First-principles data

Formula  Space group  Case  Method  Remark  Result
orthorhombic Tl$_{5}$Sr$_{3}$  Cmcm  relaxed using the r2SCAN functional, b the shortest axis and c the longest  HSE06 + Boltzmann transport with a constant relaxation time  the same calculation in r2SCAN missed its lab check on Hall coefficients for a constant mean free path; a component's sign depends on the scattering that is assumed  ordinary weak-field Hall coefficient at 295 K (negative if electron-like) (field along a) -2.96 ×10⁻¹⁰ m³/C; ordinary weak-field Hall coefficient at 295 K (negative if electron-like) (field along b) -3.24 ×10⁻¹⁰ m³/C; ordinary weak-field Hall coefficient at 295 K (negative if electron-like) (field along c) -1.20 ×10⁻¹⁰ m³/C; ordinary weak-field Hall coefficient at 295 K (negative if electron-like) (averaged over directions) -2.47 ×10⁻¹⁰ m³/C
tetragonal AlCuPt$_{2}$  P4/mmm  -  r2SCAN + Boltzmann transport with electron-phonon scattering  this method missed its lab check on Hall coefficients for a constant mean free path  ordinary weak-field Hall coefficient at 295 K (negative if electron-like) (field along a) 4.18 ×10⁻¹⁰ m³/C; ordinary weak-field Hall coefficient at 295 K (negative if electron-like) (field along c) 10.4 ×10⁻¹⁰ m³/C; ordinary weak-field Hall coefficient at 295 K (negative if electron-like) (averaged over directions) 6.27 ×10⁻¹⁰ m³/C; phonon-limited Hall mobility at 295 K (from the means over directions) 58 cm²/(V s)
tetragonal PdSrGe$_{3}$  I4mm  structure optimized with r2SCAN  r2SCAN + Boltzmann transport with a constant relaxation time  this method missed its lab check on Hall coefficients for a constant mean free path; a component's sign depends on the scattering that is assumed  ordinary weak-field Hall coefficient at 295 K (negative if electron-like) (field along a) 2.00 ×10⁻¹⁰ m³/C; ordinary weak-field Hall coefficient at 295 K (negative if electron-like) (field along c) 3.55 ×10⁻¹⁰ m³/C; ordinary weak-field Hall coefficient at 295 K (negative if electron-like) (averaged over directions) 2.52 ×10⁻¹⁰ m³/C
TaNiTe2  Pmna  r2SCAN structure, axes c < b < a  LAK + Boltzmann transport with a constant relaxation time  the same calculation in r2SCAN missed its lab check on Hall coefficients for a constant mean free path; without dispersion, so weakly bound layers or chains may lie too far apart; so anisotropic that a polycrystal's value can lie far from the mean  ordinary weak-field Hall coefficient at 295 K (negative if electron-like) (field along a) -9.01 ×10⁻¹⁰ m³/C; ordinary weak-field Hall coefficient at 295 K (negative if electron-like) (field along b) 5.01 ×10⁻¹⁰ m³/C; ordinary weak-field Hall coefficient at 295 K (negative if electron-like) (field along c) -16.5 ×10⁻¹⁰ m³/C; ordinary weak-field Hall coefficient at 295 K (negative if electron-like) (averaged over directions) -6.84 ×10⁻¹⁰ m³/C
tetragonal TlPt$_{5}$P  P4/mmm  structure optimized with r2SCAN  r2SCAN + Boltzmann transport with a constant mean free path  this method missed its lab check; a component's sign depends on the scattering that is assumed  ordinary weak-field Hall coefficient at 295 K (negative if electron-like) (field along a) -1.17 ×10⁻¹⁰ m³/C; ordinary weak-field Hall coefficient at 295 K (negative if electron-like) (field along c) 19.6 ×10⁻¹⁰ m³/C; ordinary weak-field Hall coefficient at 295 K (negative if electron-like) (averaged over directions) 5.75 ×10⁻¹⁰ m³/C
hexagonal TlMg$_{2}$  P$\bar{6}$2m  structure optimized with r2SCAN  PBEsol + Boltzmann transport with a constant mean free path  the same calculation in r2SCAN missed its lab check; a component's sign depends on the scattering that is assumed  ordinary weak-field Hall coefficient at 295 K (negative if electron-like) (field along a) 1.63 ×10⁻¹⁰ m³/C; ordinary weak-field Hall coefficient at 295 K (negative if electron-like) (field along c) -0.869 ×10⁻¹⁰ m³/C; ordinary weak-field Hall coefficient at 295 K (negative if electron-like) (averaged over directions) 0.795 ×10⁻¹⁰ m³/C
cubic Bi$_{3}$Ba$_{4}$  I$\bar{4}$3d  structure optimized with r2SCAN  r2SCAN + Boltzmann transport with a constant relaxation time  this method missed its lab check on Hall coefficients for a constant mean free path; without dispersion, so weakly bound layers or chains may lie too far apart  ordinary weak-field Hall coefficient at 295 K (negative if electron-like) 49.6 ×10⁻¹⁰ m³/C
MoSi2-type Zr2Pd  I4/mmm  r2SCAN structure  PBEsol + Boltzmann transport with a constant mean free path  the same calculation in r2SCAN missed its lab check  ordinary weak-field Hall coefficient at 295 K (negative if electron-like) (field along a) 2.22 ×10⁻¹⁰ m³/C; ordinary weak-field Hall coefficient at 295 K (negative if electron-like) (field along c) -0.579 ×10⁻¹⁰ m³/C; ordinary weak-field Hall coefficient at 295 K (negative if electron-like) (averaged over directions) 1.29 ×10⁻¹⁰ m³/C
orthorhombic AuCa$_{3}$  Pnma  structure optimized with r2SCAN, axes chosen so that b > a > c  LAK + Boltzmann transport with a constant relaxation time  the same calculation in r2SCAN missed its lab check on Hall coefficients for a constant mean free path; a component's sign depends on the scattering that is assumed  ordinary weak-field Hall coefficient at 295 K (negative if electron-like) (field along a) 3.35 ×10⁻¹⁰ m³/C; ordinary weak-field Hall coefficient at 295 K (negative if electron-like) (field along b) 5.56 ×10⁻¹⁰ m³/C; ordinary weak-field Hall coefficient at 295 K (negative if electron-like) (field along c) 3.52 ×10⁻¹⁰ m³/C; ordinary weak-field Hall coefficient at 295 K (negative if electron-like) (averaged over directions) 4.14 ×10⁻¹⁰ m³/C
hexagonal K$_{2}$Cs  P6$_{3}$/mmc  structure optimized with r2SCAN  PBEsol + Boltzmann transport with a constant mean free path  the same calculation in r2SCAN missed its lab check  ordinary weak-field Hall coefficient at 295 K (negative if electron-like) (field along a) -7.02 ×10⁻¹⁰ m³/C; ordinary weak-field Hall coefficient at 295 K (negative if electron-like) (field along c) 0.313 ×10⁻¹⁰ m³/C; ordinary weak-field Hall coefficient at 295 K (negative if electron-like) (averaged over directions) -4.58 ×10⁻¹⁰ m³/C
Ti2TlC  P63/mmc  r2SCAN structure  PBEsol + Boltzmann transport with a constant mean free path  the same calculation in r2SCAN missed its lab check; so anisotropic that a polycrystal's value can lie far from the mean  ordinary weak-field Hall coefficient at 295 K (negative if electron-like) (field along a) 2.92 ×10⁻¹⁰ m³/C; ordinary weak-field Hall coefficient at 295 K (negative if electron-like) (field along c) 4.78 ×10⁻¹⁰ m³/C; ordinary weak-field Hall coefficient at 295 K (negative if electron-like) (averaged over directions) 3.54 ×10⁻¹⁰ m³/C
rhombohedral Pd$_{7}$P$_{3}$  R$\bar{3}$  structure optimized with r2SCAN  HSE06 + Boltzmann transport with a constant relaxation time  the same calculation in r2SCAN missed its lab check on Hall coefficients for a constant mean free path; the mean Hall coefficient's sign depends on the scattering that is assumed  ordinary weak-field Hall coefficient at 295 K (negative if electron-like) (field along a) -5.49 ×10⁻¹⁰ m³/C; ordinary weak-field Hall coefficient at 295 K (negative if electron-like) (field along c) -2.75 ×10⁻¹⁰ m³/C; ordinary weak-field Hall coefficient at 295 K (negative if electron-like) (averaged over directions) -4.57 ×10⁻¹⁰ m³/C
beta-LiAl  Fd-3m  -  r2SCAN + Boltzmann transport with electron-phonon scattering  this method missed its lab check on Hall coefficients for a constant mean free path  ordinary weak-field Hall coefficient at 295 K (negative if electron-like) 32.1 ×10⁻¹⁰ m³/C; phonon-limited Hall mobility at 295 K 83 cm²/(V s)
hexagonal Zr$_{5}$Sb$_{3}$S  P6$_{3}$/mcm  structure optimized with r2SCAN  PBEsol + Boltzmann transport with a constant mean free path  the same calculation in r2SCAN missed its lab check; a component's sign depends on the scattering that is assumed; so anisotropic that a polycrystal's value can lie far from the mean  ordinary weak-field Hall coefficient at 295 K (negative if electron-like) (field along a) 2.04 ×10⁻¹⁰ m³/C; ordinary weak-field Hall coefficient at 295 K (negative if electron-like) (field along c) 5.88 ×10⁻¹⁰ m³/C; ordinary weak-field Hall coefficient at 295 K (negative if electron-like) (averaged over directions) 3.32 ×10⁻¹⁰ m³/C
cubic BiAuCa  -  structure optimized with r2SCAN  r2SCAN with spin–orbit coupling + Boltzmann transport with a constant mean free path  the same calculation in r2SCAN missed its lab check; without dispersion, so weakly bound layers or chains may lie too far apart  ordinary weak-field Hall coefficient at 295 K (negative if electron-like) -75.4 ×10⁻¹⁰ m³/C
orthorhombic Ir$_{4}$MgBa$_{2}$Ge$_{4}$  Cmcm  relaxed using the r2SCAN functional, b the shortest axis and c the longest  PBEsol + Boltzmann transport with a constant relaxation time  the same calculation in r2SCAN missed its lab check on Hall coefficients for a constant mean free path; a component's sign depends on the scattering that is assumed; so anisotropic that a polycrystal's value can lie far from the mean  ordinary weak-field Hall coefficient at 295 K (negative if electron-like) (field along a) 0.701 ×10⁻¹⁰ m³/C; ordinary weak-field Hall coefficient at 295 K (negative if electron-like) (field along b) -3.49 ×10⁻¹⁰ m³/C; ordinary weak-field Hall coefficient at 295 K (negative if electron-like) (field along c) 10.3 ×10⁻¹⁰ m³/C; ordinary weak-field Hall coefficient at 295 K (negative if electron-like) (averaged over directions) 2.51 ×10⁻¹⁰ m³/C
hexagonal Al$_{3}$Pd$_{2}$Ca  P6/mmm  structure optimized with r2SCAN  PBEsol + Boltzmann transport with a constant mean free path  the same calculation in r2SCAN missed its lab check; a component's sign depends on the scattering that is assumed  ordinary weak-field Hall coefficient at 295 K (negative if electron-like) (field along a) 1.50 ×10⁻¹⁰ m³/C; ordinary weak-field Hall coefficient at 295 K (negative if electron-like) (field along c) -4.91 ×10⁻¹⁰ m³/C; ordinary weak-field Hall coefficient at 295 K (negative if electron-like) (averaged over directions) -0.636 ×10⁻¹⁰ m³/C
LiMo6S8  R-3  r2SCAN structure  LAK + Boltzmann transport with a constant mean free path  the same calculation in r2SCAN missed its lab check  ordinary weak-field Hall coefficient at 295 K (negative if electron-like) (field along a) 1.17 ×10⁻¹⁰ m³/C; ordinary weak-field Hall coefficient at 295 K (negative if electron-like) (field along c) 0.788 ×10⁻¹⁰ m³/C; ordinary weak-field Hall coefficient at 295 K (negative if electron-like) (averaged over directions) 1.04 ×10⁻¹⁰ m³/C
KBi2  Fd-3m  r2SCAN structure  r2SCAN with spin–orbit coupling + Boltzmann transport with a constant mean free path  the same calculation in r2SCAN missed its lab check; without dispersion, so weakly bound layers or chains may lie too far apart  ordinary weak-field Hall coefficient at 295 K (negative if electron-like) -3.10 ×10⁻¹⁰ m³/C
monoclinic ZrTe$_{3}$  P2$_{1}$/m  relaxed using the r2SCAN functional, b the shortest axis and c the longest  r2SCAN with spin–orbit coupling + Boltzmann transport with a constant relaxation time  the same calculation in r2SCAN missed its lab check on Hall coefficients for a constant mean free path; without dispersion, so weakly bound layers or chains may lie too far apart; a component's sign depends on the scattering that is assumed; so anisotropic that a polycrystal's value can lie far from the mean; numerically unsure, as it hardly conducts in one direction  ordinary weak-field Hall coefficient at 295 K (negative if electron-like) (averaged over directions) 0.390 ×10⁻¹⁰ m³/C
PtHg  P4/mmm  r2SCAN structure  r2SCAN with spin–orbit coupling + Boltzmann transport with a constant relaxation time  the same calculation in r2SCAN missed its lab check on Hall coefficients for a constant mean free path; the mean Hall coefficient's sign depends on the scattering that is assumed  ordinary weak-field Hall coefficient at 295 K (negative if electron-like) (field along a) -0.140 ×10⁻¹⁰ m³/C; ordinary weak-field Hall coefficient at 295 K (negative if electron-like) (field along c) 1.42 ×10⁻¹⁰ m³/C; ordinary weak-field Hall coefficient at 295 K (negative if electron-like) (averaged over directions) 0.381 ×10⁻¹⁰ m³/C
trigonal Cu$_{2}$YLiP$_{2}$  P$\bar{3}$m1  structure optimized with r2SCAN  r2SCAN + Boltzmann transport with a constant relaxation time  this method missed its lab check on Hall coefficients for a constant mean free path  ordinary weak-field Hall coefficient at 295 K (negative if electron-like) (field along a) -34.8 ×10⁻¹⁰ m³/C; ordinary weak-field Hall coefficient at 295 K (negative if electron-like) (field along c) 24.4 ×10⁻¹⁰ m³/C; ordinary weak-field Hall coefficient at 295 K (negative if electron-like) (averaged over directions) -15.1 ×10⁻¹⁰ m³/C
orthorhombic InPd$_{2}$  Pnma  relaxed using the r2SCAN functional, b the shortest axis and c the longest  r2SCAN with spin–orbit coupling + Boltzmann transport with a constant relaxation time  the same calculation in r2SCAN missed its lab check on Hall coefficients for a constant mean free path; the mean Hall coefficient's sign depends on the scattering that is assumed; so anisotropic that a polycrystal's value can lie far from the mean  ordinary weak-field Hall coefficient at 295 K (negative if electron-like) (field along a) 0.842 ×10⁻¹⁰ m³/C; ordinary weak-field Hall coefficient at 295 K (negative if electron-like) (field along b) -1.35 ×10⁻¹⁰ m³/C; ordinary weak-field Hall coefficient at 295 K (negative if electron-like) (field along c) 1.84 ×10⁻¹⁰ m³/C; ordinary weak-field Hall coefficient at 295 K (negative if electron-like) (averaged over directions) 0.445 ×10⁻¹⁰ m³/C
tetragonal NiLuBC  P4/nmm  structure optimized with r2SCAN  PBEsol + Boltzmann transport with a constant relaxation time  the same calculation in r2SCAN missed its lab check on Hall coefficients for a constant mean free path; a component's sign depends on the scattering that is assumed  ordinary weak-field Hall coefficient at 295 K (negative if electron-like) (field along a) -5.75 ×10⁻¹⁰ m³/C; ordinary weak-field Hall coefficient at 295 K (negative if electron-like) (field along c) -1.22 ×10⁻¹⁰ m³/C; ordinary weak-field Hall coefficient at 295 K (negative if electron-like) (averaged over directions) -4.24 ×10⁻¹⁰ m³/C